First-principles data

Task: estimate the r²SCAN+rVV10 result for a bilayer with germanium monohydride on top of bismuth oxybromide.
Answer: binding energy 8.49 meV/Å² and interface dipole 0.018 eV